AgCuN2C2O2 (P-1) by rev-vdW-DF2 (remark: doubtful: the cell and its end members may not have kept one structure) -> excess enthalpy over a mechanical mixture of Cmcm AgNCO and Cmcm CuNCO -6.437 meV/atom